{"compound": "VAs2", "space_group": "C2/m, No. 12", "system": "hole-type charge carriers", "method": "r²SCAN + SOC", "remark": "The undoped crystal's own electrons and holes change the coefficient by 10 μV/K or more up to 10²¹ per cm³ at 300 K, up to 10²¹ at 600 K and up to 10²¹ at 900 K, and the second set's often at heavier doping and lower temperature too. Those values, of which some even have their sign reversed, hang on the overlap, and on giving electrons and holes the same relaxation time. r2SCAN can close a real gap. HSE06 gives these bands no gap", "Seebeck coefficient (1e+18 cm⁻³ doping, 600 K) [uV/K]": -27, "Seebeck coefficient (1e+19 cm⁻³ doping, 600 K) [uV/K]": -26, "Seebeck coefficient (1e+20 cm⁻³ doping, 600 K) [uV/K]": -19, "Seebeck coefficient (1e+21 cm⁻³ doping, 600 K) [uV/K]": 49}
{"compound": "CdGeN2", "space_group": "I-42d", "system": "holes", "method": "r²SCAN + SOC", "remark": "The undoped crystal's own electrons and holes change the coefficient by 10 μV/K or more up to 10¹⁸ per cm³ at 900 K, and the second set's often at heavier doping and lower temperature too. Those values hang on the gap, and on giving electrons and holes the same relaxation time. r2SCAN usually makes a gap too narrow. HSE06 gives these bands a gap of 2.03 eV", "Seebeck coefficient (1e+18 cm⁻³ doping, 600 K) [uV/K]": 801, "Seebeck coefficient (1e+19 cm⁻³ doping, 600 K) [uV/K]": 603, "Seebeck coefficient (1e+20 cm⁻³ doping, 600 K) [uV/K]": 406, "Seebeck coefficient (1e+21 cm⁻³ doping, 600 K) [uV/K]": 218}
{"compound": "SrGe2", "space_group": "P-3m1, No. 164", "system": "negative charge carriers (e⁻)", "method": "r²SCAN + SOC", "remark": "The undoped crystal's own electrons and holes change the coefficient by 10 μV/K or more up to 10²¹ per cm³ at 300 K, up to 10²¹ at 600 K and up to 10²¹ at 900 K, and the second set's often at heavier doping and lower temperature too. Those values hang on the overlap, and on giving electrons and holes the same relaxation time. r2SCAN can close a real gap. HSE06 gives these bands no gap", "Seebeck coefficient (1e+18 cm⁻³ doping, 600 K) [uV/K]": -31, "Seebeck coefficient (1e+19 cm⁻³ doping, 600 K) [uV/K]": -32, "Seebeck coefficient (1e+20 cm⁻³ doping, 600 K) [uV/K]": -39, "Seebeck coefficient (1e+21 cm⁻³ doping, 600 K) [uV/K]": -58}
{"compound": "NiRhAs", "space_group": "P4/nmm", "system": "electrons", "method": "r²SCAN + SOC", "remark": "The undoped crystal's own electrons and holes change the coefficient by 10 μV/K or more up to 10²¹ per cm³ at 300 K, up to 10²¹ at 600 K and up to 10²¹ at 900 K, and the second set's often at heavier doping and lower temperature too. Those values hang on the overlap, and on giving electrons and holes the same relaxation time. r2SCAN can close a real gap. HSE06 gives these bands no gap", "Seebeck coefficient (1e+18 cm⁻³ doping, 600 K) [uV/K]": -10, "Seebeck coefficient (1e+19 cm⁻³ doping, 600 K) [uV/K]": -10, "Seebeck coefficient (1e+20 cm⁻³ doping, 600 K) [uV/K]": -10, "Seebeck coefficient (1e+21 cm⁻³ doping, 600 K) [uV/K]": -9}
{"compound": "Bi3O4F", "space_group": "P2/c, No. 13", "system": "hole-type charge carriers", "method": "HSE06 + SOC", "Seebeck coefficient (1e+18 cm⁻³ doping, 600 K) [uV/K]": 677, "Seebeck coefficient (1e+19 cm⁻³ doping, 600 K) [uV/K]": 479, "Seebeck coefficient (1e+20 cm⁻³ doping, 600 K) [uV/K]": 282, "Seebeck coefficient (1e+21 cm⁻³ doping, 600 K) [uV/K]": 97}
{"compound": "Hg4Te3Se", "space_group": "Pmn2_1, No. 31", "system": "negative charge carriers (e⁻)", "method": "HSE06 + SOC", "Seebeck coefficient (1e+18 cm⁻³ doping, 600 K) [uV/K]": -82, "Seebeck coefficient (1e+19 cm⁻³ doping, 600 K) [uV/K]": -83}
{"compound": "NdOBr", "space_group": "P4/nmm, No. 129", "system": "hole-type charge carriers", "method": "HSE06 hybrid DFT", "Seebeck coefficient (1e+18 cm⁻³ doping, 600 K) [uV/K]": 737, "Seebeck coefficient (1e+19 cm⁻³ doping, 600 K) [uV/K]": 539, "Seebeck coefficient (1e+20 cm⁻³ doping, 600 K) [uV/K]": 344, "Seebeck coefficient (1e+21 cm⁻³ doping, 600 K) [uV/K]": 165}
{"compound": "VCuRb2S4", "space_group": "Fddd, No. 70", "system": "hole-type charge carriers", "method": "HSE06 + SOC", "Seebeck coefficient (1e+18 cm⁻³ doping, 600 K) [uV/K]": 763, "Seebeck coefficient (1e+19 cm⁻³ doping, 600 K) [uV/K]": 565, "Seebeck coefficient (1e+20 cm⁻³ doping, 600 K) [uV/K]": 367, "Seebeck coefficient (1e+21 cm⁻³ doping, 600 K) [uV/K]": 172}
{"compound": "ScGaS3", "space_group": "Pnma", "system": "holes", "method": "HSE06 + SOC", "Seebeck coefficient (1e+18 cm⁻³ doping, 600 K) [uV/K]": 697, "Seebeck coefficient (1e+19 cm⁻³ doping, 600 K) [uV/K]": 499, "Seebeck coefficient (1e+20 cm⁻³ doping, 600 K) [uV/K]": 307, "Seebeck coefficient (1e+21 cm⁻³ doping, 600 K) [uV/K]": 138}
{"compound": "MoCu2S4", "space_group": "P-42m, No. 111", "system": "negative charge carriers (e⁻)", "method": "HSE06 + SOC", "Seebeck coefficient (1e+18 cm⁻³ doping, 600 K) [uV/K]": -694, "Seebeck coefficient (1e+19 cm⁻³ doping, 600 K) [uV/K]": -496, "Seebeck coefficient (1e+20 cm⁻³ doping, 600 K) [uV/K]": -303, "Seebeck coefficient (1e+21 cm⁻³ doping, 600 K) [uV/K]": -137}
{"compound": "SrLi4N2", "space_group": "I4_1/amd, No. 141", "system": "hole-type charge carriers", "method": "HSE06 + SOC", "Seebeck coefficient (1e+18 cm⁻³ doping, 600 K) [uV/K]": 766, "Seebeck coefficient (1e+19 cm⁻³ doping, 600 K) [uV/K]": 568, "Seebeck coefficient (1e+20 cm⁻³ doping, 600 K) [uV/K]": 370, "Seebeck coefficient (1e+21 cm⁻³ doping, 600 K) [uV/K]": 181}
{"compound": "TiS", "space_group": "P-6m2, No. 187", "system": "negative charge carriers (e⁻)", "method": "HSE06 + SOC", "Seebeck coefficient (1e+18 cm⁻³ doping, 600 K) [uV/K]": 20, "Seebeck coefficient (1e+19 cm⁻³ doping, 600 K) [uV/K]": 20, "Seebeck coefficient (1e+20 cm⁻³ doping, 600 K) [uV/K]": 16, "Seebeck coefficient (1e+21 cm⁻³ doping, 600 K) [uV/K]": -14}